{"compound": "cubic Al4Sb3As", "space_group": "P-43m, #215", "system": "tellurium incorporated on the arsenic sublattice, an ordered alloy", "method": "HSE06 + a hydrogenic model with r2SCAN's band mass", "remark": "spin-orbit coupling matters here, and is left out; this method missed its lab check", "(+/0) donor level above the valence band [eV]": 1.40, "(+/0) donor level below the conduction band [eV]": 0.02}
{"compound": "wurtzite AlN", "space_group": "P63mc", "system": "B on Al's site next to interstitial H, net spin 1 μB at charge 0 and 0 μB at charge -1, in a metastable form at charge 0", "method": "HISS", "remark": "one charge is never the lowest (negative U); this method missed its lab check", "(0/-) acceptor level above the valence band [eV]": 2.41, "(0/-) acceptor level below the conduction band [eV]": 4.20}
{"compound": "one Cd interstitial in porous carbon-doped oxide (SiCOH) with a methyl-to-Si ratio of 2/3", "system": "mean over cells' lowest sites", "method": "PBEsol on r2SCAN geometries", "remark": "not checked against measurements; the glass is a bond-switching model", "(2+/+) double donor level above the valence band [eV]": 1.38, "(+/0) donor level above the valence band [eV]": 1.56}
{"compound": "YAG (yttrium aluminium garnet)", "system": "beryllium incorporated on the aluminum sublattice, on the 24d site with 4 O neighbours at a mean 1.77 Å", "method": "r2SCAN with HSE06 band edges + a polaron self-interaction correction", "remark": "the host's gap may be too narrow; the carriers probably lie mostly on the host's atoms; this method missed its lab check", "(0/-) acceptor level above the valence band [eV]": 1.65, "(0/-) acceptor level below the conduction band [eV]": 4.60}
{"compound": "monoclinic YAl3N4", "space_group": "Cm, #8", "system": "ruthenium in an interstitial position, an ordered alloy", "method": "r2SCAN with HSE06 band edges", "remark": "a lower state may be missing; less sure for a partly filled d or f shell; the host's gap may be too narrow; the guest may have taken a host atom's site", "(2+/+) double donor level above the valence band [eV]": 1.84, "(2+/+) double donor level below the conduction band [eV]": 1.87, "(+/-) transition level above the valence band [eV]": 2.69, "(+/-) transition level below the conduction band [eV]": 1.02}
{"compound": "InAlP2", "space_group": "P-4m2", "system": "Ce on Al's site", "method": "G0W0@r2SCAN + r2SCAN relaxation energies", "remark": "less sure for a partly filled d or f shell; a doubtful quasiparticle; not converged with the cell's size; not checked against measurements", "(+/0) donor level above the valence band [eV]": 0.47}
{"compound": "diamond-cubic Ge", "space_group": "Fd-3m", "system": "Bi on Ge's site next to C on Ge's site, net spin 1 μB at charge 0 and 0 μB at charge -1", "method": "HSE06 hybrid DFT", "(0/-) acceptor level above the valence band [eV]": 0.67, "(0/-) acceptor level below the conduction band [eV]": 0.12}
{"compound": "GaSb (gallium(III) antimonide)", "system": "palladium incorporated on the gallium sublattice", "method": "HSE06 hybrid DFT", "remark": "an unsure finite-size correction; spin-orbit coupling matters here, and is left out; may be too deep; less sure for a partly filled d or f shell; a charge may not be stable", "(-/2-) double acceptor level above the valence band [eV]": 0.65, "(-/2-) double acceptor level below the conduction band [eV]": 0.23}